Calculated properties

[mBEEF] C38H40Cl6N6O2S2 [P-1], at 1 GPa: hole effective mass (harmonic mean over directions) = 0.911 mₑ
[PBEsol] rhombohedral MoHf₃N₃ [R3m], pressure: 1.5 GPa: atomic volume = 12 Å³/atom